Simulation summary

Mn4Rh5Ge (R-3m) by r2SCAN+rVV10 => magnetic moment 0.00 μB per atom
VFeNi2 (#47) by r²SCAN => magnetic moment 0.68 μB per atom
CuCoF6 (#163) by r2SCAN+U => magnetic moment 0.25 μB per atom
La3HfAs5 (#193) by r²SCAN => magnetic moment 0.00 μB per atom
CrIr (#123) by GGA-PBE => magnetic moment 0.00 μB per atom
Mg5SeS4 (#87) by r2SCANh => magnetic moment 0.00 μB per atom
NaLuMnSc2F12 (P1) by r²SCAN (remark: the magnetic order is undecided) => magnetic moment 0.29 μB per atom
K2MnVF6 (#225) by GGA-PBE => magnetic moment 0.20 μB per atom
hexagonal CoNiP (P-62m) by r²SCAN => magnetic moment 0.00 μB per atom
BaPtSn2As (I4mm) by GGA-PBE => magnetic moment 0.00 μB per atom
Li2Ag2SiSe4 (#50) by r²SCAN => magnetic moment 0.00 μB per atom
GeSi2As (#164) by r²SCAN => magnetic moment 0.00 μB per atom